Calculated properties

| formula | symmetry | functional | result |
|---|---|---|---|
| Zn5TeSe4 | R3m | G0W0@r2SCAN (with r2SCAN's spin-orbit coupling added) | minimum vertical band gap from one-shot GW with spin-orbit coupling 1.52 eV; computed direct QP gap minus fundamental QP gap (G_0W_0, SOC included) 0.00 eV |
| Co3Zn5 | #65 | r2SCAN | bulk modulus B0 136 GPa |
| Ga2AlAsTe3 | #8 | r2SCAN+rVV10 | magnetic moment per atom 0.00 Bohr magnetons per atom |
| V3AsTe3 | #176 | r2SCAN+rVV10 | heat of formation -0.56 eV per atom |